compound & space group & case & functional & remark & EA [eV] \\
\hline
ScAgTe$_{2}$ & P-42$_{1}$m & (001) slab, 13.7 Å thick & r2SCAN & - & 4.19 \\
SrZnCl$_{4}$ & I4$_{1}$/a & (001) slab, 10.7 Å thick & r2SCAN & - & 2.67 \\
ZrTeS$_{4}$ & - & 2D sheet & HSE06 & - & 4.67 \\
SrAs & Immm & (100) surface, 13.7 Å film & r2SCAN+D3(BJ) & - & 2.61 \\
Na$_{4}$GaI$_{5}$ & C2/m & (100) slab, 13.1 Å thick & MS1 & - & 1.90 \\
GaNbO4 & P2/c & (010) surface, 16.7 Å film & r2SCAN & - & 4.36 \\
LaOAt & P4/nmm & 2D sheet, 1 monolayer & r2SCAN+D3(BJ) & - & 2.70 \\
Cs$_{2}$PtH$_{4}$ & P4$_{2}$/mnm & (100) slab, 15.2 Å thick & LDA & - & 1.58 \\
LiCrBr4 & - & neutral Cr-on-Li antisite in a sheet, 36-atom cell & HSE06 & doubtful & 5.02 \\
ordered In$_{0.5}$Ga$_{0.5}$As$_{0.75}$Sb$_{0.25}$ & Cm & (010) slab, 6.3 Å thick & r2SCAN & - & 4.60 \\
InGa$_{4}$NAs$_{4}$ & Cm & (010) slab, 5.9 Å thick & HSE06 & - & 4.29 \\
YRhAu2 & I-4m2 & (100) surface, 8.3 Å film & r2SCAN & - & 3.72 \\
ordered Sn$_{0.8}$Ge$_{0.2}$Te & I4 & (100) slab, 9.8 Å thick & LDA & - & 3.97 \\
VNbO$_{4}$ & C2/m & (001) slab, 18.7 Å thick & r2SCAN & - & 3.99 \\
Cs2GeSeTe & P21/m & (010) surface, 6.6 Å film & PBEsol & - & 2.01 \\
CsBF$_{4}$ & Pnma & (010) slab, 8.7 Å thick & r2SCAN & - & 0.72 \\